Calculated properties

At the ωB97X-D3(BJ) level, the product complex of the gas-phase silylation Pt(acac)2 + SiH2Cl2 → Pt(SiHCl2)(acac) + Hacac (singlet; Hacac: acetylacetone (enol), acac: acetylacetonate) shows a Pt–O separation for the bond that undergoes scission in the reaction of 2.02 Å, a platinum-oxygen bond order from Mayer analysis for the bond that the reaction breaks of 0.50, a H–Si separation for the bond that undergoes scission in the reaction of 3.15 Å, a hydrogen-silicon bond order from Mayer analysis for the bond that the reaction breaks of 0.00, a r(Pt–Si) for the bond made in the reaction of 2.26 Å and a MBO(Pt–Si) for the bond formed during the reaction of 1.10.